| Crystal | Symmetry | System | Functional | Remark | Surface formation energy [J/m²] | measured |
|---|---|---|---|---|---|---|
| tetragonal chromium monoboride (110) surface | - | 6.1 Å thick film | r2SCAN | - | 3.02 | - |
| tetragonal AsW (110) surface | No. 109 | 4.7 Å thick film | PBEsol | doubtful: it includes the strain energy of another functional's geometry | 1.23 | - |
| orthorhombic AuCuPtRu (110) surface | No. 25 | 4.5 Å thick film | PET-OMat-S (machine-learned potential) | - | 1.34 | - |
| orthorhombic tridymite (SiO2) | C2221 | (110) surface, 4.4 Å film | PBE+D3(BJ) | doubtful: it includes the strain energy of another functional's geometry | 0.63 | SiO2 (phase not stated): mean surface energy 0.287 J/m² |
| tetragonal Cl2ILi3 (100) surface | No. 139 | 5.8 Å thick film | PET-OMAD-S (machine-learned potential) | doubtful: the cell's symmetry or starting geometry may have kept it from a lower structure | 0.27 | - |
| tetragonal AsCrFe (100) surface | No. 129 | 8.9 Å thick film | MACE-MPA-0 (machine-learned potential) | - | 1.36 | - |
| θ-aluminum(III) oxide (100) surface | No. 12 | 17.4 Å thick film | r2SCAN+rVV10 | doubtful: it includes the strain energy of another functional's geometry | 1.05 | Al2O3 (phase not stated): mean surface energy 0.905 J/m² (face) |
| RuCoCu2 | P3m1 | (11-20) surface, 6.4 Å film | PET-OMat-S (machine-learned potential) | - | 2.11 | - |
| CoO2Pd delafossite (10-10) surface | - | 4.1 Å thick film | PBE | - | 1.43 | - |
| monoclinic KSbSe2 (001) surface | No. 13 | 12.5 Å thick film | PBEsol | doubtful: it includes the strain energy of another functional's geometry | 0.18 | - |
| CuAu-type NiPt (110) surface | - | 9.5 Å thick film | MEAM (force field) | - | 2.18 | - |
| tetragonal NbRu3Ta2 (110) surface | No. 123 | 4.3 Å thick film | PBEsol | - | 2.57 | - |
| palladium (Pd) | - | (001)-oriented surface, 5.9 Å thick film | vdW-DF-cx | - | 2.11 | Pd (fcc, Fm-3m): mean surface energy 2.1 J/m² |
| Rb2CdCl4 | I4/mmm | (100) surface, 5.2 Å film | r2SCAN | doubtful: it includes the strain energy of another functional's geometry | 0.16 | - |
| rhombohedral ordered Mg0.5Zn0.5O (11-20) surface | No. 166 | 4.6 Å thick film | SevenNet-l3i5+D3(BJ) (machine-learned potential) | - | 2.22 | - |
| tetragonal Co2Fe (001) surface | No. 139 | 21.3 Å thick film | LDA | doubtful: it includes the strain energy of another functional's geometry | 3.33 | - |